r²SCAN predicts that hcp copper has a lattice constant a of 2.534 Å and a lattice constant c of 4.136 Å.

PBEsol gives an oxygen dopant on a nitrogen site (site 2 of 2) in Hf$_{3}$La$_{2}$CN$_{4}$ in R$\bar{3}$m (8.33% O substitution) a lattice constant a of 3.298 Å, a lattice constant c of 43.16 Å, a mean distance from the doped site to its 3 nearest neighbours of 2.292 Å and a change in volume per atom of -0.208 %.

r²SCAN predicts that a nickel dopant on an iron site in Al$_{9}$Fe$_{2}$Ba in P6/mmm (1 out of 4) has a lattice constant a of 7.919 Å, a lattice constant c of 3.950 Å, a mean distance from the doped site to its 9 nearest neighbours of 2.475 Å and a change in volume per atom of -0.234 %.

PBEsol gives WMoCuAl5 in P4/mmm a lattice constant a of 3.755 Å and a lattice constant c of 8.179 Å.

PBEsol gives a cadmium dopant on an indium site in In$_{2}$Ba$_{3}$O$_{5}$F$_{2}$ in I4/mmm (1 out of 4) a lattice constant a of 4.169 Å, a lattice constant c of 22.83 Å, a mean distance from the doped site to its 5 nearest neighbours of 2.140 Å and a change in volume per atom of 0.443 %.

PBE gives AlNiRuTi in P4mm a lattice constant a of 3.073 Å, a lattice constant c of 5.749 Å, a density of 7.177 g/cm³, a mean distance to the nearest neighbour of 2.582 Å and a shortest distance between two atoms of 2.568 Å.

PBE predicts that Ba substituting for La (next to 2 C) in La6In2CO in P4/mmm (16.7% Ba) has a lattice constant a of 5.250 Å, a lattice constant c of 10.40 Å, a mean distance from the doped site to its 2 nearest neighbours of 2.682 Å and a change in volume per atom of 3.534 %.

PBEsol gives TiZrHf$_{2}$O$_{8}$ in P2/m a lattice constant a of 4.770 Å, a lattice constant b of 3.166 Å, a lattice constant c of 9.553 Å, a density of 7.185 g/cm³, a mean distance to the nearest neighbour of 2.031 Å and a β of the conventional cell of 90.22 °.

r2SCAN+D3(BJ) predicts that a chlorine dopant on a sulfur site (site 3 of 3) in SnHf$_{2}$S$_{6}$ in P$\bar{3}$m1 (1 out of 24) has a lattice constant a of 3.625 Å, a lattice constant c of 17.69 Å, a mean distance from the doped site to its 3 nearest neighbours of 2.653 Å and a change in volume per atom of -0.345 %.

PBEsol predicts that a lead dopant on a magnesium site in Mg$_{2}$Au$_{3}$ in P$\bar{3}$m1 (25% Pb substitution) has a lattice constant a of 4.534 Å, a lattice constant c of 5.704 Å, a mean distance from the doped site to its 11 nearest neighbours of 3.137 Å and a change in volume per atom of 3.712 %.

PBE predicts that a mercury dopant on a copper site (site 1 of 2) in kesterite CZTSe in I$\bar{4}$ (1 out of 8) has a lattice constant a of 5.836 Å, a lattice constant c of 11.61 Å, a mean distance from the doped site to its 4 nearest neighbours of 2.691 Å and a change in volume per atom of 3.003 %.

r²SCAN gives C substituting for N (next to 3 Sc and 3 Y) in YScN2 in C2/m (16.7% C) a lattice constant a of 17.49 Å, a lattice constant b of 3.340 Å, a lattice constant c of 5.839 Å, a mean distance from the doped site to its 6 nearest neighbours of 2.407 Å and a change in volume per atom of 2.116 %.

PBE predicts that MgCdZn2S4 in Pm has a lattice constant a of 5.613 Å, a lattice constant b of 3.967 Å and a lattice constant c of 7.993 Å.

PBE predicts that N substituting for C in TaC in I4/mmm (under -2% of biaxial strain in the (001) plane, 1 in 16) has a lattice constant a of 3.103 Å, a lattice constant c of 4.503 Å, a mean distance from the doped site to its 6 nearest neighbours of 2.273 Å and a change in volume per atom of -0.028 %.

LDA gives NbTaTiC$_{3}$ in I4mm a lattice constant a of 3.099 Å and a lattice constant c of 13.13 Å.

PBEsol gives Sn$_{2}$Pb$_{3}$Se$_{2}$Te$_{3}$ in Imm2 a lattice constant a of 4.408 Å, a lattice constant b of 6.272 Å, a lattice constant c of 22.10 Å, a density of 7.609 g/cm³, a mean distance to the nearest neighbour of 3.067 Å and a shortest distance between two atoms of 2.966 Å.